According to r²SCAN+U, Li2Co3F12 (P1) has a volume of 10.8 A^3/atom. At the hybrid DFT (HSE06) level, CsClO4 (caesium perchlorate) (P2_1/m) shows a computed electronic band gap of 7.69 eV. According to a learned potential, which relaxed it where DFT didn't, Ba2FeReO6 (P6_3mc) has a MLIP equilibrium volume V0 of 13.43 A^3/atom, a formation energy after relaxation with a machine-learned potential only of -2.399 eV per atom and a ML-potential energy above competing phases at the potential's own optimised structure of 36 meV per atom. At the DFT (r2SCAN) level, Fe2CuAl5 (Pnnm) shows a maximum local magnetic moment of 1.17 μ_B, a magnetization of 0.19 T, a spin polarization ratio at the Fermi energy (absolute value) of 99 % and an energy change from FM to the most stable non-FM ordering of 12 meV per magnetic atom.